Calculations on near-interfacial V_O in an amorphous Al<sub>2</sub>O<sub>3</sub>/SiO<sub>2</sub> bilayer, both layers amorphous (5.2 Å into the amorphous Al2O3 from interface 1, total charge 0, reaction: among the atoms of the O vacancy + H2, a step that breaks Al-O, Al-H, Al-H, Al-O, Al-H and Al-O and forms Al-O, Al-O, Al-O and Al-H) with r2SCAN+rVV10 (remark: one path at one site in one model; not checked against measurements) yield an energy of the initial state relative to the neutral site alone and H2 in the gas of -1.52 eV.

With optB86b-vdW on r2SCAN geometries, we obtain for Na migration by the interstitial mechanism in HfB2 in P6/mmm (remark: not checked against measurements; may not be converged with the cell's size) a solution energy at the highest saddle (against bulk Na) of 13.10 eV.